## ordered Hf0.5Ti1.5Al (P-3m1, #164), Ga_Al defect, 1-in-12 replacement
r²SCAN+rVV10 results
substitution energy: -0.30 eV

## full-Heusler Co2FeSi, Zr_Co defect, 1-in-16 replacement
MACE-MPA-0 (machine-learned potential) results
substitution energy: 1.27 eV

## stannite-type Cu2ZnGeS4, Sn_Cu defect, 1-in-10 replacement
r²SCAN results
substitution energy: 2.82 eV

## ordered ReS0.5Se1.5 (P-1, #2), P_Se defect (site 2 of 3), 1-in-18 replacement
r²SCAN+D3(BJ)-ATM results
substitution energy: 1.18 eV

## Ba4SbBiO (I4mm, #107), Te_Sb defect, 1-in-5 replacement
r²SCAN results
remark: doubtful
substitution energy: -0.53 eV

## Nb2PdSi2 (P4/mbm, #127), Hf_Nb defect, 1-in-12 replacement
HSE results
substitution energy: -0.51 eV

## Cr3Si-type Mo3Sn, Lu_Sn defect, 1-in-8 replacement
MS-B86bl results
remark: doubtful: it includes the strain energy of another functional's geometry
substitution energy: 1.45 eV

## Cd5Hg3Se4Te4 (Pm), Cl substituting for Te (site 1 of 4), 1 in 8
r²SCAN+rVV10 results
remark: doubtful
substitution energy: -0.16 eV